Simulation summary

Calculations on a Ge_Ga center (6-fold site) in Al2Ga3InSb6 [P2] (1 out of 12) with DFT (r2SCAN) (remark: doubtful: the cells may differ in a second way, such as a distortion that only some of them made, so their differences needn't come from the stated change) yield a substitution energy E_sub of 0.5 eV.